compound  space group  case  method  result
ScNiRu(1 0 1) surface  No. 74  -  RPBE  Ead of H using RPBE -0.74 eV
hexagonal FeInO3  -  -  DFT (r2SCAN)  heat of formation -1.76 eV atom⁻¹
Cd3BeTe4  No. 215  -  hybrid DFT (HSE06)  theoretical smallest valence-to-conduction band separation at the same k-point 2.09 eV
La2Rh3Si5(0 1 0) surface  No. 72  slab: large  RPBE  Ead of O using RPBE -1.23 eV
CdRh2O4  Fd-3m  (211) surface  DFT (PBEsol)  surface energy γ 1.56 J m-2
BaSr11Lu24O48  No. 44  -  DFT (r2SCAN)  heat of formation -3.59 eV atom⁻¹
Na3InCl6  No. 163  -  r2SCAN+rVV10  density 2.65 g cm⁻³; energy relative to the most stable decomposition products -5 meV atom⁻¹; cohesive energy of the solid 3.27 eV atom⁻¹
GaAlO2  No. 166  -  DFT (r2SCAN)  net magnetic moment μ 0.00 μB per atom
UNiSb2  P4/nmm  -  DFT (r2SCAN)  heat of formation -0.54 eV atom⁻¹
Zr3Si(1 0 0) surface  No. 86  -  DFT (PBEsol)  surface energy γ 2.07 J m-2
Cd3V2O8  Cmce  -  hybrid DFT (HSE06)  theoretical electronic band gap 4.27 eV
MgPd6Sn(0 0 1) surface  No. 123  -  DFT (r2SCAN)  surface energy γ 1.47 J m-2
MgOsO4  Cmmm  -  r2SCAN, from the elastic constants  longitudinal sound velocity vl (polycrystalline average) 6.31 km/s; polycrystalline shear wave velocity vs 3.48 km/s; Debye characteristic temperature from elastic data 511 K
Pr2Ni2Au  Cmmm  -  DFT (r2SCAN)  K0 86 GPa
In2BiAs  No. 122  -  DFT (r2SCAN)  shear modulus μ 22 GPa; elastic modulus 57 GPa
CdSnSbP  Cc  -  HSE06+D3  net magnetic moment μ 0.00 μB per atom